Simulation summary

crystal & symmetry & case & theory & remark & result \\
\hline
B2 PdAl & - & biaxially strained by -1.2% in the (001) plane & DFT (r2SCAN) & doubtful: the k-mesh, or the interpolation on it, may be too coarse; without LO-TO splitting & highest phonon wavenumber at q = 0 (without LO–TO splitting) 243 cm⁻¹ \\
TiTaNbIr & #216 & biaxially strained by -1.5% in the (001) plane & DFT (r2SCAN) & - & crystal density 13.43 g/cm3; avg. NN distance r_NN 2.743 Å; shortest Nb nearest-neighbour distance 2.743 Å; maximum first-shell Nb–neighbour separation r_max 2.743 Å; ε_⊥ (normal to the (001) plane) 1.423 % \\